DFT results

Crystal  Case  Functional  Result
protonolysis reaction TaI₅ + (CH₃)₃CNH₂ → Ta((CH₃)₃CNH)I4 + HI in the gas phase  -  ωB97X-D3(BJ)  r(Ta–N) for the bond formed in the first product 1.90 Å; Mayer bond order between the newly bonded Ta and N atoms in the first product 1.42; Ta Hirshfeld charge (first product) 0.45 e; H-I bond length in the second product (bond formed by the reaction) 1.61 Å; MBO of the newly formed H–I bond in product 2 0.99
gas-phase proton-transfer reaction Ta(NH₂)₃Cl₂ + NH₃ → Ta(NH₂)₄Cl + HCl  -  ωB97X-D3(BJ)  r(Ta–N) for the bond formed in the first product 1.99 Å; Mayer bond order between the newly bonded Ta and N atoms in the first product 1.22; Ta Hirshfeld charge (first product) 0.73 e; H-Cl bond length in the second product (bond formed by the reaction) 1.28 Å; MBO of the newly formed H–Cl bond in product 2 0.99
intermediate of the gas-phase ligand exchange Ta(N(CH3)2)5 + SiH2Cl2 → Ta(N(CH3)2)4Cl + SiH2ClN(CH3)2  S = 0, new bonds formed and old bonds not yet broken  ωB97X-D3(BJ)  Ta-N bond length (bond that breaks during the reaction) 2.33 Å; tantalum-nitrogen bond order from Mayer analysis for the bond that the reaction breaks 0.40; Si-Cl bond length (bond that breaks during the reaction) 2.21 Å; silicon-chlorine bond order from Mayer analysis for the bond that the reaction breaks 0.78; distance between the Ta and Cl atoms that become bonded in the reaction 2.64 Å; tantalum-chlorine bond order from Mayer analysis for the bond that the reaction forms 0.49
first transition state in the aqueous cleavage of the Ta-N bond of TaO(OH)2-NHTaO(OH)2 (a cluster model of the oxidised surface of a nitride of Ta) by HF2⁻  3 further explicit waters, etchant at 1 mol/L, a path on which the metal first binds the new group; at this point: Ta-F forms  B3LYP-D4/C-PCM  Ta–N_LG distance (LG: leaving group) 2.198 Å; absolute value of the imaginary frequency 95 cm-1; length of the forming Ta–F bond 3.044 Å; attack angle relative to the bond to the leaving group 95 deg